Q: What does r2SCAN give for NbZr5Hf2N8 (space group P2/m)?
A: The lattice constant a is 6.448 Å, the lattice constant b is 4.536 Å and the lattice constant c is 7.209 Å.

Q: What does HSE03 give for the (10-10) surface of RhZn2Al6 (space group P-62m) (6.1 Å film)?
A: The work function is 4.45 eV.

Q: What does PBEsol give for a Pt3Co2(110) slab (space group I4/mmm) (d_slab = 5.7 Å)?
A: The mean distance to the nearest neighbour is 2.558 Å, the distance between the film's outermost nuclei is 3.782 Å and the shortest distance between two atoms is 2.512 Å.

Q: What does PBEsol give for the neutral nickel vacancy (V_Ni) in Ga6Ni2Co (space group P-3m1) (36 atoms per supercell, pure elements as reference)?
A: The defect formation energy is 1.06 eV.

Q: What does HSE06 give for nitrogen incorporated on the oxygen sublattice (N_O) (site 2 of 2) in rhenium dioxytrifluoride (ReO2F3) (space group P21/c) (1 of 16 replaced) (remark: doubtful: it includes the strain energy of another functional's geometry)?
A: The substitution energy is 4.49 eV.

Q: What does optB86b-vdW give for bismuth incorporated on the lead sublattice (Bi_Pb) in PbSrSe2 (space group P4/mmm) (1 of 8 replaced) (remark: doubtful)?
A: The theoretical widest gap near the Fermi level is 0.724 eV.

Task: estimate the r2SCAN result for In4PdLa (space group P21/m).
Answer: density of states within about 0.4 eV of the Fermi level 0.348 states/eV per atom

Q: What does PBEsol give for a neutral Al vacancy (next to 6 Al and 6 Hf) in Hf3VAl2C2 (space group P3m1) (32-atom cell)?
A: The mean outward shift of the defect site's first shell of neighbours is -0.006 Å and the largest shift of a host atom is 0.075 Å.

Task: estimate the PBEsol result for the (001) surface of EuVO4 (space group I41/a) (8.5 Å film).
Answer: net moment 1.00 μB per atom

Q: What does rev-vdW-DF2 give for PdP2S6 (space group C2) (remark: doubtful: it includes the strain energy of another functional's geometry)?
A: The energy of formation is -0.27 eV per atom.

Task: estimate the N12 result for cobalt incorporated on the rhodium sublattice (Co_Rh) in Ga2AuRhSr (space group Cmme) (1 of 6 replaced) (remark: doubtful: it includes the strain energy of another functional's geometry).
Answer: substitution energy 1.13 eV

Q: What does revTPSS give for LiRbCsSb (space group P21/m)?
A: The energy of formation is -0.49 eV per atom.

Q: What does r2SCAN+SOC give for Zn4Ag4Li (space group I4/mmm)?
A: The density of states within about 0.4 eV of the Fermi level is 0.252 states/eV per atom.

Task: estimate the PBEsol result for CuYbSb (space group Cmc21) (remark: doubtful).
Answer: density of states within about 0.4 eV of the Fermi level 3.792 states/eV per atom

Q: What does HSE12s+SOC give for W4MoTa3B4 (space group Amm2) (remark: doubtful: it includes the strain energy of another functional's geometry)?
A: The energy of mixing from TaWB and MoWB in the P4/mbm structure is -10.69 meV/atom.

Task: estimate the optB88-vdW result for a PtLa2N2(110) slab (space group I4/mmm) (d_slab = 10.5 Å) (remark: doubtful: it includes the strain energy of another functional's geometry).
Answer: surface energy 1.01 J/m²